Simulation summary

monoclinic Ga5InN2As4 in Pm, antimony replacing arsenic (Sb(As)) (site 3 of 4), 1 out of 8 | PBEsol | calculated gap between filled and empty levels 0.000 eV
tetragonal InPt2Ti2(100) slab in P4/mbm, film 11.0 angstroms in thickness | HSEsol (remark: doubtful: it includes the strain energy of another functional's geometry) | surface energy 2.27 J/m²
tetragonal Sc4SbTe3(100) slab in I4/mmm, film 8.7 angstroms in thickness | r2SCAN | density of states within about 0.2 eV of the Fermi level 0.610 states/eV per atom
orthorhombic Cs2SeS2 in Cmc2_1, arsenic replacing sulfur (As(S)), 1 out of 12 | r2SCAN | net spin moment of the cell 1 μB | largest spin moment on one atom 0.300 μB